Computed values

Within DFT-r2SCAN, ScRhP (space group P-62m) is found to have a heat of formation of -1.39 eV atom⁻¹. Within r2SCAN+rVV10, bismuth trioxide (Bi2O3) (space group P213, No. 198) is found to have a heat of formation of -1.26 eV atom⁻¹. In the lab, Bi2O3 (P21/c) shows a formation enthalpy of -135.5 kcal/mol. Ba2LaSc3O8 (space group P4mm, No. 99) was studied in DFT-PBE, where its heat of formation equals -3.20 eV atom⁻¹. Fr2BeOs(CN)6 (space group Fm-3m, No. 225) was studied in r2SCAN+rVV10, where its heat of formation equals -0.33 eV atom⁻¹. Li2Mn2Hg13O3 (space group C2/m, No. 12) was studied in DFT-r2SCAN, where its heat of formation equals -0.66 eV atom⁻¹. Within r2SCAN+rVV10, Li2Ca3 (space group R-3m, No. 166) is found to have a heat of formation of 0.02 eV atom⁻¹. Within DFT-HSE06, calcium hexafluoroplumbate(IV) (CaPbF6) (space group Cmcm, No. 63) is found to have a heat of formation of -2.75 eV atom⁻¹. Within DFT-r2SCAN, Hf2MnIr (space group P4/mmm, No. 123) is found to have a heat of formation of -0.58 eV atom⁻¹. Li3Al6O8 (space group P-3m1, No. 164) was studied in DFT-r2SCAN, where its heat of formation equals -2.69 eV atom⁻¹. H3P3O2Cl8 (space group P1, No. 1) was studied in r2SCAN+D4, where its heat of formation equals -0.91 eV atom⁻¹. Within PBE0, KSc(SO4)2 (space group R3, No. 146) is found to have a heat of formation of -2.14 eV atom⁻¹. KCaBr3 (space group Pnma) was studied in r2SCAN+rVV10, where its heat of formation equals -2.20 eV atom⁻¹. ScMgCuP2 (space group P3m1) was studied in DFT-r2SCAN, where its heat of formation equals -0.96 eV atom⁻¹. K2SrSnI6 (space group P2/m, No. 10) was studied in DFT-r2SCAN, where its heat of formation equals -1.35 eV atom⁻¹. V3Cr2IrSi2 (space group Pmm2) was studied in DFT-r2SCAN, where its heat of formation equals -0.47 eV atom⁻¹. Within DFT-r2SCAN, NaSr2Ni2N3 (space group I4/mmm, No. 139) is found to have a heat of formation of -0.44 eV atom⁻¹. Within r2SCAN+rVV10, manganese tetraphosphide (MnP4) (space group C2/c, No. 15) is found to have a heat of formation of -0.35 eV atom⁻¹. Within DFT-PBE, zirconium monoboride (ZrB) (space group P-6m2, No. 187) (non-spin-polarized) is found to have a heat of formation of -0.74 eV atom⁻¹. Within DFT-r2SCAN, Pa2USi (space group I4/mcm) is found to have a heat of formation of -0.30 eV atom⁻¹. Within r2SCAN+rVV10, Fe(OH)F (space group P-3m1, No. 164) is found to have a heat of formation of -1.57 eV atom⁻¹. calcite-type ytterbium orthoborate was studied in DFT-r2SCAN, where its heat of formation equals -3.12 eV atom⁻¹. Ca4Ga3 (space group P4/mmm) was studied in DFT-r2SCAN, where its heat of formation equals -0.39 eV atom⁻¹. Rb2CrCl4F2 (space group I4/mmm, No. 139) was studied in r2SCAN+rVV10, where its heat of formation equals -2.19 eV atom⁻¹. SrVTe3 (space group P63/mmc, No. 194) was studied in DFT-PBE, where its heat of formation equals -0.69 eV atom⁻¹. Within DFT-r2SCAN, Cs2TlAlH6 (space group Fm-3m, No. 225) is found to have a heat of formation of -0.20 eV atom⁻¹. Ta5WB4 (space group P4/m, No. 83) was studied in DFT-PBE, where its heat of formation equals -0.68 eV atom⁻¹. grumiplucite (Bi2HgS4) was studied in r2SCAN+rVV10, where its heat of formation equals -0.40 eV atom⁻¹. Within DFT-r2SCAN, RbCuMoS4 (space group I-4) is found to have a heat of formation of -0.87 eV atom⁻¹. Within r2SCAN+D3, (S2OF2)(SeF4) (space group P1) is found to have a heat of formation of -1.39 eV atom⁻¹. BaCo2O4 (space group C2, No. 5) was studied in r2SCAN+U, where its heat of formation equals -1.71 eV atom⁻¹. GeVF6 (space group R-3, No. 148) was studied in r2SCAN+U, where its heat of formation equals -2.83 eV atom⁻¹. Within r2SCAN+rVV10, NaCu6Se2 (space group P4/mmm) is found to have a heat of formation of -0.26 eV atom⁻¹.